DFT-PBEsol predicts that Cs₂LiGaH₄F₂ in C2/m has a shortest distance from H to its first shell of neighbours of 1.723 Å and a longest distance from H to its first shell of neighbours of 1.723 Å.
PBE+D3(BJ) predicts that MgH4ZnO4 in P2/m (remark: doubtful) has a shortest distance from H to its first shell of neighbours of 0.973 Å and a longest distance from H to its first shell of neighbours of 0.973 Å.